| Formula | System | Method | Remark | Result |
|---|---|---|---|---|
| gas-phase reaction Zr(OEt)4 + H2S → Zr(OEt)3(SH) + EtOH | - | r2SCAN-D4//PBE0-D3(BJ) | not checked against measurements; the saddle lies below the separated products; the barrier from the reactants' complex may be much higher | enthalpy of activation at 298 K (one step, relative to separated reactants) -4.9 kJ/mol |
| aqueous conversion of [Ta(SO3)(OH)3(H2O)] (distorted octahedral, singlet, ligand bound by 2 O) to [Ta(HSO3)(OH)4(H2O)] (octahedral, singlet, ligand bound by 1 O, protonated at O) | balanced by liquid water; ligand, in any protonation state: sulfite | ωB97M-V/SMD//B3LYP-D4 with no outer waters | not checked against measurements | ΔG° at 25 °C 19.0 kJ/mol |